Calculated properties

r2SCAN+rVV10 gives the band of the torsion of OH bonded to Sn (one mode per cell) at the reacting site before the step Sn-O-H* + HfCl4 → Sn-O-HfCl3* + HCl (earlier: SnCl4 binds at O-H and loses Cl as HCl, then H2O replaces the grafted group's Cl with OH, releasing HCl (three times)) on hydroxylated α-cristobalite SiO2(101) (single silanols, 4.9 OH/nm²) (cell area 1.6 nm²) (remark: less sure, as it couples to atoms that were held) a fraction of the band's vibrational character from the assigned motion of 74 %.